We ran RPBE//rev-vdW-DF2 on the reaction cyclo[CCCHCHCH]* → CCHCHCHC* on Al/Cu-terminated θ-CuAl2(101) (remark: not checked against measurements) and found that its reaction energy (each species adsorbed separately) is 1.12 eV.
We ran r2SCAN+rVV10//rev-vdW-DF2 on SiH2Cl2(ad) → SiH2Cl(ad) + Cl(ad) on RuSi(110) (CsCl prototype, Ru/Si-terminated) with PF3 precoverage 3.1 nm⁻² (surface cell area 0.97 nm²) (remark: not checked against measurements; it may split as it lands) and found that its reaction energy (each species adsorbed separately) is 0.07 eV.